{"formula": "hexagonal Pd2Si", "sg": "P-62m", "case": "dissolved Co, element-rich limits at μ_i = μ_i(pure element) or where a vacancy formation energy reaches zero, other compounds neglected", "xc": "PBEsol on r2SCAN geometries", "remark": "the same calculation in r2SCAN missed its lab check; this route is in doubt", "Q (V_Pd mechanism, equilibrium, Pd-rich, from the most stable site) [eV]": 3.35, "Q (V_Pd mechanism, equilibrium, Si-rich, from the most stable site) [eV]": 2.19}